First-principles data

Q: What does DFT (r2SCAN) give for ZnAgCa [Pnma, No. 62]?
A: The formation energy per atom is -0.30 eV atom⁻¹.

Task: estimate the r2SCAN+rVV10 result for TaRbOCl4 [P2/c, No. 13].
Answer: formation energy per atom -2.19 eV atom⁻¹